First-principles data

compound & system & functional & result \\
\hline
gaseous Te(NHMe)(NEtMe) & name: (ethylmethylamido)(methylamido)tellurium & ωB97X-D3(BJ) & charge on the Te atom from Hirshfeld population analysis (HPA) 0.22 e; Hirshfeld charge on the N-methylamido ligand -0.11 e; Hirshfeld charge of the ethylmethylamido group -0.11 e \\
gaseous TeCl(NiPr2) & name: chloro(diisopropylamido)tellurium & ωB97X-D3(BJ) & charge on the Te atom from Hirshfeld population analysis (HPA) 0.24 e; charge on the Cl atom from Hirshfeld population analysis (HPA) -0.21 e; ligand charge (Hirshfeld), diisopropylamido -0.03 e \\